DFT results

Task: estimate the r2SCAN result for O at the Σ3 (111)[11̄0] symmetric tilt grain boundary of bcc Ta (0.76 nm² per solute atom) (remark: not checked against measurements; the host has moments that may be an artifact).
Answer: segregation energy of the interstitial solute to the free surface, referenced to an interstitial site in bulk Ta, most favourable site on either fracture surface (negative favours segregation) -1.15 eV